Simulation summary

1. Ni3Al in Pm-3m, P bound to the Al vacancy, P next to 12 Ni: r2SCAN meta-GGA (remark: run without spin, though r2SCAN would give the crystal moments) shortest P-Ni distance 2.45 Å, distance of P from the nearest ideal Al site (a vacated one) 0.00 Å